{"compound": "BaSn2O3", "space_group": "C2/c", "method": "SevenNet-l3i5 (machine-learned potential)", "lowest optical-branch frequency at the BZ center (negative for an imaginary mode) [cm-1]": -29.84}